Computed values

At the dielectric-dependent range-separated hybrid r2SCAN level, a vacancy of B beside an adatom of H in free-standing monolayer h-BN shows a highest accessible stable charge state q of 0.00 e and a lowest stable charge state of -2 e.